Computed values

- MnFePt2Ni4 [P-4m2], 1 + 1 superlattice: r2SCAN meta-GGA density of states within about 0.4 eV of the Fermi level 0.781 states/eV per atom, spin polarisation near the Fermi level -58.08 %, largest spin moment on one atom 3.778 μB
- Ni₂Sn₂Al [No. 164]: r2SCAN+rVV10 density of states within about 0.4 eV of the Fermi level 0.433 states/eV per atom
- HfTiPd₆ [No. 123], 1/1 superlattice: HSEsol density of states within about 0.4 eV of the Fermi level 0.437 states/eV per atom
- MgHfZrIn [No. 51], 1/1 superlattice: DFT (PBEsol) density of states within about 0.4 eV of the Fermi level 0.830 states/eV per atom
- KNaYb2Se4 [P-6m2], 1 + 1 superlattice: HSE06 hybrid DFT volume 27 Å³/atom
- In₂O, isolated sheet, bilayer, one layer rotated by 180°, In over deeper-lying In: rev-vdW-DF2 (remark: doubtful) binding energy of the two layers 0.325 J/m²
- LaLuO₃ [No. 10], 1/1 superlattice: HSE06+BSE refractive index at 589 nm with excitons 2.167
- MoNi [No. 51]: SevenNet-0 (machine-learned potential) formation energy -0.1 eV/atom